Calculated properties

| crystal | case | functional | remark | adsorption energy before reaction (negative if bound) [eV] |
|---|---|---|---|---|
| α-cristobalite SiO2(101) with 4.9 single silanols per nm² | reaction O-W(NtBu)2(NMe2)* + O3 → O-W(NtBu)2(NMeCH2-OOOH)* (oxidant's insertion; following O-H* + W(NtBu)2(NMe2)2 → O-W(NtBu)2(NMe2)* + HNMe2; the grafted W is bonded to one O of the surface), 1.63 nm² cell | r2SCAN+rVV10 | not checked against measurements; an electron probably moves on adsorption; the surface has already gained unpaired spins | -1.14 |